otherwise H-covered Si(001) with a (2×1) reconstruction, reaction NH3(g) → NH2* + H* (dissociative adsorption) at neighbouring atoms of two dimers in one row (bare Si and bare Si), 2.36 nm² simulation cell
functional: transition-state theory on RPBE//r2SCAN+rVV10
remark: r2SCAN+rVV10 missed its lab check on barriers
log10 of the rate constant of crossing the barrier in s⁻¹ (from the adsorbed state, 400 °C): 10.6
log10 of the rate constant of crossing the barrier in s⁻¹ (from the adsorbed state, 600 °C): 11.1
log10 of the rate constant of crossing the barrier in s⁻¹ (from the adsorbed state, 800 °C): 11.4
log10 of the rate constant of crossing the barrier in s⁻¹ (from the adsorbed state, 1000 °C): 11.6

H-covered Si(001)-2×1, with its top two layers of Ge, reaction H* + H* → H2(g) (recombinative desorption) at neighbouring atoms of two dimers in one row (Ge-H and Ge-H), 2.36 nm² simulation cell
functional: transition-state theory on rev-vdW-DF2//r2SCAN+rVV10
remark: r2SCAN+rVV10 missed its lab check on barriers
log10 of the rate constant of crossing the barrier in s⁻¹ (400 °C): 4.7
log10 of the rate constant of crossing the barrier in s⁻¹ (600 °C): 7.0
log10 of the rate constant of crossing the barrier in s⁻¹ (800 °C): 8.5
log10 of the rate constant of crossing the barrier in s⁻¹ (1000 °C): 9.5